{"compound": "Pb2SSe", "space_group": "C2/m", "system": "+3% biaxial strain in the (001) plane, other dimensions held", "method": "PET-MAD-S 1.6 (machine-learned potential)", "energy difference ΔE with respect to the unstrained lattice [meV atom⁻¹]": 18.41, "mean in-plane stress (negative in compression) [GPa]": 3.238}
{"compound": "bct indium", "system": "-1.5% biaxial strain parallel to (001)", "method": "PET-OMAD-S (machine-learned potential)", "remark": "doubtful", "energy difference ΔE with respect to the unstrained lattice [meV atom⁻¹]": 0.223, "mean in-plane stress (negative in compression) [GPa]": -0.094}
{"compound": "GeSi", "space_group": "Ama2, No. 40", "system": "+2% [010] uniaxial strain, lateral dimensions fixed", "method": "Tersoff (force field)", "energy difference ΔE with respect to the unstrained lattice [meV atom⁻¹]": 3.664, "uniaxial normal stress (compression negative) [GPa]": 2.732}
{"compound": "La3AlC", "space_group": "Pm-3m", "system": "-1.5% biaxial strain in the (001) plane", "method": "PET-MAD-S 1.6 (machine-learned potential)", "energy difference ΔE with respect to the unstrained lattice [meV atom⁻¹]": 6.084, "mean in-plane stress (negative in compression) [GPa]": -2.402}
{"compound": "zinc mercury iodide ZnHgI4", "space_group": "P-4m2, No. 115", "system": "-1.2% biaxial strain parallel to (001)", "method": "PBE+D3(BJ)", "energy difference ΔE with respect to the unstrained lattice [meV atom⁻¹]": 0.930, "mean in-plane stress (negative in compression) [GPa]": -0.337}
{"compound": "cesium silver antimony chloride double perovskite", "system": "under +3.6% shear between [110] and [001]", "method": "TPSS", "energy difference ΔE with respect to the unstrained lattice [meV atom⁻¹]": 1.003, "τ [GPa]": 0.285}
{"compound": "PdCuSn8 intermetallic", "space_group": "C222, No. 21", "system": "+2.4% [100] uniaxial strain, lateral dimensions fixed", "method": "MACE-MPA-0 (machine-learned potential)", "energy difference ΔE with respect to the unstrained lattice [meV atom⁻¹]": 3.141, "uniaxial normal stress (compression negative) [GPa]": 1.647}
{"compound": "Cu2CoSnS4 (CCoTS)", "space_group": "Fmm2, No. 42", "system": "+2% strain applied along the [001] axis", "method": "SevenNet-0 (machine-learned potential)", "energy difference ΔE with respect to the unstrained lattice [meV atom⁻¹]": 0.845, "uniaxial normal stress (compression negative) [GPa]": 0.705}